First-principles data

antifluorite K2O (Fm-3m, No. 225) | DFT (r2SCAN) | density 2.43 g/cm³ | energy above the convex hull of competing phases -194 meV atom⁻¹ | cohesive energy 2.68 eV per atom [expt.: density = 2.32 g/cm³ (cubic, 298 K), cohesive energy = 188.8 kcal/mol (experimental atomization energy per formula unit)]
CdZnTeI2 (Imm2) | DFT (r2SCAN) | V/N 38 A^3/atom
Sc3Ti4Ge2N10 (P-1) | DFT (r2SCAN) | B_0 106 GPa
tetragonal Ca4Tb2Pb2CO (201) surface (P4/mmm, No. 123) | DFT (r2SCAN) | surface energy per unit area 1.1 J m⁻²